Simulation summary

crystal	space group	system	method	remark	result
Cu₈CaAs₄	I4/m, no. 87	neutral As-on-Cu antisite (As_{Cu}) (9-fold site), supercell size: 26 atoms	HSE06 hybrid DFT	-	average DOS within approximately ±0.4 eV of the Fermi level 0.198 states/eV per atom
TaNbCo8Al2	P3m1	-	DFT (PBEsol)	-	average DOS within approximately ±0.4 eV of the Fermi level 1.229 states/eV per atom; electron spin polarization in an energy window around E_F -13.52 %; largest atomic spin magnetic moment 0.901 μ_B
MoVAs₄	Cm, no. 8	Sn incorporated on the As sublattice (Sn_{As}) (next to 3 As, 2 Mo and 1 V), on 1 of 24 sublattice sites	r2SCAN meta-GGA	-	average DOS within approximately ±0.4 eV of the Fermi level 0.416 states/eV per atom
Mg9Si5	P63/m	Sb substituting for Mg (11-fold site), 1 in 18	r2SCAN+SOC	-	average DOS within approximately ±0.4 eV of the Fermi level 0.131 states/eV per atom
Bi₃In₁₃	Amm2, no. 38	neutral interstitial H (Hᵢ), supercell size: 32 atoms	r2SCAN meta-GGA	doubtful: it relaxed to a cell whose proportions differ from the given one's by over 8%	average DOS within approximately ±0.4 eV of the Fermi level 0.427 states/eV per atom
Nb₂TiK₃O₉	P3̄m1, no. 164	neutral Ti-on-Nb antisite (Ti_{Nb}), supercell size: 30 atoms	DFT (PBEsol)	-	average DOS within approximately ±0.4 eV of the Fermi level 0.445 states/eV per atom
W₇Ti	Im3̄m, no. 229	neutral W vacancy (V_{W}) (next to 8 W), supercell size: 32 atoms	DFT (PBEsol)	-	average DOS within approximately ±0.4 eV of the Fermi level 0.594 states/eV per atom
Ti4BiN2S	P-6m2	Zr substituting for Ti (site 1 of 2), 1 in 16	DFT (PBEsol)	-	average DOS within approximately ±0.4 eV of the Fermi level 0.530 states/eV per atom
Zr₃ScO	Pm3̄m, no. 221	-	r2SCAN meta-GGA	-	average DOS within approximately ±0.4 eV of the Fermi level 0.906 states/eV per atom; Hill shear modulus 63.13 GPa; Young's modulus (Voigt–Reuss–Hill average) 161.1 GPa; elastic constant C11 184.2 GPa; elastic constant C12 87.36 GPa; elastic constant C44 75.37 GPa
Al₅Ru₈Ti₃	I4mm, no. 107	Zn incorporated on the Al sublattice (Zn_{Al}) (site 1 of 5), on 1 of 10 sublattice sites	HSE06 hybrid DFT	-	average DOS within approximately ±0.4 eV of the Fermi level 0.500 states/eV per atom
Ga₂Au₈Mg	C2/m, no. 12	-	DFT (PBEsol)	-	average DOS within approximately ±0.4 eV of the Fermi level 0.263 states/eV per atom; Hill shear modulus 26.15 GPa; Young's modulus (Voigt–Reuss–Hill average) 73.71 GPa; Poisson's ratio (Hill) 0.409; polycrystalline P-wave velocity 3.302 km/s; v_t (polycrystal) 1.293 km/s
RuBaSbO₆	P312, no. 149	neutral O vacancy (V_{O}), supercell size: 27 atoms	DFT (PBEsol)	-	average DOS within approximately ±0.4 eV of the Fermi level 0.269 states/eV per atom; electron spin polarization in an energy window around E_F -44.93 %; net spin magnetic moment per cell 7.004 μ_B; largest atomic spin magnetic moment 1.762 μ_B
GaNiCr₄S₈	I4̄m2, no. 119	-	DFT (PBEsol)	-	average DOS within approximately ±0.4 eV of the Fermi level 0.440 states/eV per atom; electron spin polarization in an energy window around E_F 57.59 %; largest atomic spin magnetic moment 2.588 μ_B
AlPtRhHf	I4̄m2, no. 119	Ga incorporated on the Al sublattice (Ga_{Al}), on 1 of 8 sublattice sites	BLYP	-	average DOS within approximately ±0.4 eV of the Fermi level 0.397 states/eV per atom
InAuMg	P6̄2m, no. 189	neutral In vacancy (V_{In}), supercell size: 27 atoms	DFT (PBEsol)	-	average DOS within approximately ±0.4 eV of the Fermi level 0.320 states/eV per atom
PtCoFe₂	I4̄m2, no. 119	-	DFT (PBEsol)	-	average DOS within approximately ±0.4 eV of the Fermi level 1.080 states/eV per atom; electron spin polarization in an energy window around E_F -31.41 %; largest atomic spin magnetic moment 2.718 μ_B